Simulation summary

When Ruddlesden-Popper K$_{3}$Ni$_{2}$F$_{7}$ is calculated with DFT-HSE06 (remark: not the ground state), the calculated largest energy gap near the Fermi level is 5.300 eV, the calculated energy of the lowest unoccupied state relative to the highest occupied state is 5.300 eV and the maximum spin magnetic moment on a single atom is 1.807 μB.
When Pd2Pt6In (Imm2) is calculated with HISS, the DOS near E$_{F}$ (about ±0.4 eV) is 0.620 states/eV per atom and the mixing enthalpy with respect to I4/mmm Pt$_{8}$In and I4/mmm Pd$_{8}$In is -18.51 meV per atom.
We ran N12 on the (001) facet of tetragonal gadolinium orthoniobate (t$_{film}$ = 8.3 Å) and found that its maximum spin magnetic moment on a single atom is 6.751 μB.
We ran DFT (LDA) on a neutral vacant titanium site (VTi) in orthorhombic ZrTiAs$_{2}$Te$_{2}$ (Imm2) (relative to the pure elements, supercell of 30 atoms) (remark: doubtful: it includes the strain energy of another functional's geometry) and found that its ΔE$_{f}$ is 4.25 eV.
We ran DFT-r2SCAN on the (110) facet of tetragonal Ti$_{2}$TaZn (P4/mmm) (t$_{film}$ = 6.8 Å) (remark: doubtful: the cells may differ in a second way, such as a distortion that only some of them made, so their differences needn't come from the stated change) and found that its work function is 4.45 eV.
We ran DFT-HSE06 on an arsenic-for-selenium substitution (AsSe) in orthorhombic SrLaAgSSe$_{2}$ (Cmcm) (site fraction 1/12) (remark: doubtful) and found that its calculated largest energy gap near the Fermi level is 1.444 eV, its net spin magnetic moment per cell is 1 μB and its maximum spin magnetic moment on a single atom is 0.376 μB.
We ran N12 on orthorhombic ordered Ta$_{0.25}$Nb$_{0.75}$Pt$_{3}$ (Fmm2) (remark: doubtful: it includes the strain energy of another functional's geometry) and found that its formation enthalpy is -0.67 eV per atom.
We ran PET-OMat-S (machine-learned potential) on Mg4HfZr3Ni8 (I4/mmm) and found that its shear sound speed (polycrystalline) is 2.512 km/s and its Debye temperature (elastic) is 338.0 K.